crystal; case; theory; remark; result
Si(001) surface with a 2×1 surface unit cell and Cl termination; "reaction P(SiH3)3(g) + Cl* → P(SiH3)2* + SiH3Cl(g) (exchange with a surface group; the two bonds swap partners) at a surface Ge atom next to Ge, 2.36 nm² cell"; transition-state theory on ωB97M-V//r2SCAN+rVV10; not checked against measurements; "log10 k (s⁻¹) for barrier crossing from the adsorbed state, 800 °C 5.4; log10 k (s⁻¹) for barrier crossing from the adsorbed state, 1000 °C 6.1"
amorphous SiO₂ surface with 1.4 free OH/nm²; etch step (*O)3SiF + HF(g) + H2O(g) → (*O)2SiF2 + *OH + H2O(g) (HF breaking the Si-O back bond, with H2O as the proton's relay), at the Si that starts bonded to F at 1.58, O at 1.62, O at 1.64 and O at 1.66 Å, whose 1.66 Å bond breaks, 1.45 nm² cell; transition-state theory on rev-vdW-DF2//r2SCAN+rVV10; "r2SCAN+rVV10 missed its lab check on barriers; a lower adsorbed state, with the proton already passed, may exist; one patch of a glass that a learned potential made; one site of one small amorphous model; the surface is metastable, as it has a lower form"; "log₁₀ of the surface reaction rate constant k (s⁻¹) from the adsorbed state at 25 °C 6.0; log₁₀ of the surface reaction rate constant k (s⁻¹) from the adsorbed state at 250 °C 8.6; log₁₀ of the surface reaction rate constant k (s⁻¹) from the adsorbed state at 600 °C 9.9"